DFT results

bare Mo(110) versus amorphous SiO2 with 4.1 OH per nm², initial uptake of HfCl4 after the inhibitor aniline (100 Pa; a full layer wherever it stays), precursor at 10 Pa by transition-state theory on rev-vdW-DF2//r2SCAN+rVV10 (no better than guessing on published processes) (remark: this method missed its lab check on sticking probabilities; first steps on ideal surfaces, not a film's selectivity; one patch of a glass that a learned potential made; the limits are for a further step that takes 1 s or no time; the slab has a lower form; this approach missed its lab check on selectivity; uptake on Mo(110) may be too high) -> lower bound on the uptake rate on Mo(110) relative to that on SiO2 at 150 °C, as log10 -14.5, lower bound on the uptake rate on Mo(110) relative to that on SiO2 at 250 °C, as log10 -14.7, lower bound on the uptake rate on Mo(110) relative to that on SiO2 at 350 °C, as log10 -14.4, upper end of the range of log10(rate on Mo(110) / rate on SiO2) for uptake at 150 °C -11.0, upper end of the range of log10(rate on Mo(110) / rate on SiO2) for uptake at 250 °C -9.3, upper end of the range of log10(rate on Mo(110) / rate on SiO2) for uptake at 350 °C -7.8